DFT results

HCl-modified H-Si(111) (originally one H on each top Si, 0.9 HCl/nm² added), recoil ejection of Cl from the surface, outward normal impulse on the chlorine atom, bound to 1 surface silicon atom and recessed 0.15 Å from the highest atom, recoil energy 4.902 eV, one trajectory in a 1.15 nm² cell at 0 K by r2SCAN molecular dynamics → out-of-plane kinetic energy of the chlorine atom at 10.28 fs 3.95 eV, out-of-plane kinetic energy of the chlorine atom at 22.81 fs 2.65 eV, out-of-plane kinetic energy of the chlorine atom at 38.21 fs 1.63 eV, out-of-plane kinetic energy of the chlorine atom at 55.81 fs 1.01 eV, out-of-plane kinetic energy of the chlorine atom at 80.01 fs 0.71 eV